With r²SCAN, we obtain for Zr6Ge2N (P-31m) (-2% biaxial strain in the (11-20) plane) a volume of 20.1 Å³/atom.

With MACE-MPA-0 (machine-learned potential), we obtain for Sc3C2 (R-3m) (at 10 GPa) a volume of 14.8 Å³/atom.